crystal & space group & case & functional & remark & result \\
\hline
gaseous MoClBr4 & - & name: tetrabromochloromolybdenum & G0W0@ωB97X-D3(BJ)//ωB97X-D3(BJ) & not checked against measurements & binding energy of occupied level 1, counted from the highest, with levels of like energy grouped 9.2 eV; binding energy of occupied level 2, counted from the highest, with levels of like energy grouped 9.4 eV; binding energy of occupied level 3, counted from the highest, with levels of like energy grouped 9.6 eV; binding energy of occupied level 4, counted from the highest, with levels of like energy grouped 10.3 eV; binding energy of occupied level 5, counted from the highest, with levels of like energy grouped 10.5 eV; binding energy of occupied level 6, counted from the highest, with levels of like energy grouped 11.0 eV \\
wurtzite-structured Al0.75Y0.25N(0001) thin film with hafnium (0001) top and bottom electrodes shorted together & - & t = 8 cation layers, cation-ordered alloy (minority species in zigzag chains), Hf (hcp) strained to lattice-match the film, monodomain state & LDA on r²SCAN+rVV10 geometries & the same calculation in r2SCAN+rVV10 missed its lab check; the electrode is strained by up to 5.0%; an interface reacted; a band edge may be pinned at the Fermi level; includes any change in the interface's bonding & electron barrier change ΔΦn upon polarization switching (away from the electrode minus toward it) -0.55 eV \\
zinc blende Si0.5Ge0.5 & - & Fe(Si) defect, an ordered alloy, charge -2, spin 2, about Td symmetry, nucleus: Ge with 3 Si at 2.38 to 2.39 Å and 1 Fe at 2.43 Å, 2.43 Å from the atom with the most spin, mean of 4 alike & PBEsol on HSE06 geometries & a mean over unlike nuclei or directions; the isotropic part lacks core polarization & ⁷³Ge Fermi contact hyperfine interaction -2.58 MHz; ⁷³Ge axial hyperfine parameter b (defined by A∥ = a + 2b) -0.78 MHz \\
gaseous SeH(NiPr2) & - & name: (diisopropylamido)hydridoselenium & B2GP-PLYP-D3(BJ)//ωB97X-D3(BJ) & not checked against measurements & vertical ionization energy 8.16 eV; adiabatic EA (anion relaxes to weakly associated fragments) 0.57 eV; anion VDE (anion is a weakly bound complex of fragments) 2.44 eV \\
Al,H-codoped monoclinic ZrO2 (P21/c) with Al on 6.25% of cation sites and H on 3.12% of anion sites & - & cell and ions relaxed to zero stress, single Zr30Al2O62H2 SQS cell & HSE06 hybrid DFT & not checked against measurements & shortest axis of the pseudocubic unit cell 5.150 angstrom; intermediate edge length of the pseudocubic cell 5.158 angstrom; longest pseudocubic lattice parameter 5.305 angstrom \\
monoclinic ZrO2 & P21/c & interstitial Zr, net spin 1 μB at charge +3 and 0 μB at charge +2 & HISS + one-dimensional multiphonon theory with HSE06 coupling & other routes probably dominate; such values missed their lab check badly, and real capture can be far faster & σn (direct multiphonon, 300 K, q = +3) 2.7e-16 cm² \\
near-interface V_O–F defect at Al2O3 on the cation-terminated In0.5Ga0.5As(001) surface & - & interface 1 (cation-terminated upper (001) face of In0.5Ga0.5As under Al2O3), 0.1 Å into In0.5Ga0.5As & HISS & one site in one model; one charge is only metastable; includes a wider rearrangement of the stack; the same calculation in HSE06 missed its lab check & ε(+1/0) − E_VBM, In0.5Ga0.5As 1.43 eV; ε(+1/-1) − E_VBM, In0.5Ga0.5As 1.24 eV; ε(0/-1) − E_VBM, In0.5Ga0.5As 1.04 eV \\
hexagonal ruthenium metal & P6_3/mmc & atomic sulfur adsorbed on the (0001) surface, unreconstructed vicinal (01-19) surface, close-packed B steps (triangular microfacet) alternating with A steps, mean terrace width 10.5 Å, S adsorbed in an fcc hollow site at the terrace center, bound to 3 terrace Ru atoms, one S per 8.1 Å of step length & DFT (PBEsol) & - & z − z(unrelaxed terrace) 1.71 angstrom; shortest S-Ru interatomic distance 2.31 angstrom \\
non-crystalline Ga2O3 & - & Ga atom (bonded to 4 O and 1 H; to 5 O without the defect; 1.89 Å from the defect) at an O vacancy holding one H (charge -1; as H on metal; the missing O was bonded to 3 Ga; nearest metals Ga at 1.9 Å, Ga at 2.0 Å, Ga at 2.2 Å, Ga at 3.0 Å and Ga at 3.2 Å) & r2SCAN meta-GGA & such values missed their lab check; a learned potential made the glass; metals trap two of the electrons & C_Q(⁷¹Ga) -18.6 MHz; η (EFG) 0.68 \\
diamond (carbon) & - & S(C)–B(C), lowest-energy configuration for each charge state & HSE06 hybrid DFT & - & lowest eigenvalue of the elastic dipole tensor in charge state -1, with the Fermi level at the VBM (positive for lattice expansion) 5.3 eV; elastic dipole tensor, middle principal component, q = -1, EF at VBM, positive if the defect expands the lattice 16.6 eV; highest principal component of the elastic dipole tensor, P_max (charge state -1, Fermi level at the valence band maximum, positive for expansion of the host) 66.9 eV \\
K-doped perovskite SrZrO3 with 1 V_O (2 K_Sr per 8 f.u.) & - & 0 K clamped monodomain response, lowest-energy atomic arrangement found, zero-stress geometry in Pm, axes apc ≤ bpc ≤ cpc & r²SCAN+rVV10 with PBEsol's Born charges and ε∞ & this method missed its lab check; the cell is polar, so this may be a frozen ferroelectric's response & orientationally averaged static dielectric constant 32.3; static κ along the a axis 33.9; εb(0) 31.4; static dielectric constant along c 31.6 \\
the second transition state in the aqueous cleavage of the Si-Si bond of Si(SiH3)2(OH)-SiH3 (a cluster model of silicon) by OH⁻ & - & no further explicit waters, etchant at 1 mol/L, associative path; at this point: Si-Si breaks & B3LYP-D4/C-PCM & - & r(Si–Si_leaving) 2.721 angstrom; abs(ν_imag) 103 1/cm \\
amorphous oxide with a metal composition of In:Ga:Zn = 3:1:1 & - & O atom (bonded to 4 In; 3.41 Å from the defect) at an O vacancy (charge 0; the missing O was bonded to 2 In and 1 Ga; nearest metals In at 1.6 Å, Ga at 1.7 Å, In at 2.2 Å, In at 3.1 Å and Zn at 3.5 Å) & r2SCAN meta-GGA & not checked against measurements; a learned potential made the glass; with the core hole its sign may differ & initial-state oxygen 1s core-electron binding energy minus its mean value in the film without defects -0.01 eV; initial-state chemical shift of the O 1s XPS binding energy from the same atom's defect-free value -0.13 eV \\
orthorhombic Cu3Al & Pmmn & Va(Cu)–O(i), Cu vacancy at Wyckoff 2b, a < b & RPBE & not checked against measurements; a lower pair with a displaced host atom isn't counted & defect formation energy relative to the lowest-energy O site at the Cu-rich limit where a native defect becomes spontaneous 0.02 eV; defect formation energy relative to the lowest-energy O site at the Al-rich limit where a native defect becomes spontaneous 0.00 eV; ΔEf relative to the most stable O site (midpoint chemical potentials) 0.00 eV \\
amorphous In-Zn-O with In:Zn = 5:1 & - & O atom (of a hydroxyl; neighbours In at 2.24 Å (which has 6 O), In at 2.37 Å (6 O), In at 2.46 Å (6 O); H at 0.971 Å; 0.97 Å from the defect) at interstitial H (charge +1; as a hydroxyl; nearest metals In at 2.7 Å, Zn at 2.7 Å, In at 2.8 Å, In at 2.9 Å and In at 3.2 Å) & LAK ΔSCF on r²SCAN geometries & a learned potential made the glass; includes a lasting rearrangement of the glass; without the cell's charged background, about 0.2 eV higher per unit of positive charge & O 1s chemical shift in binding energy, referenced to the average of all O sites in the defect-free film 1.78 eV \\
substitutional Mo on Al sites at the Σ3 (111)[1-10] STGB in CsCl-structured RuAl & - & segregant areal density 1.62 nm^-2 & PBEsol + Landauer transport & the same calculation in r2SCAN missed its lab check on pure metals' clean boundaries; the solute hardly binds there; the solute's site lies off the boundary plane; may not be converged & additional specific resistance due to the solute -0.090 fΩ m²; RA product 1.40 fΩ m²; mean electron reflection probability 66.0 %; specific Landauer conductance (per unit area) 0.4704 ×10¹⁵ S/m² \\